| compound | symmetry | theory | theoretical band gap [eV] |
|---|---|---|---|
| CaPdCu4 | F-43m | HISS | 0.0 |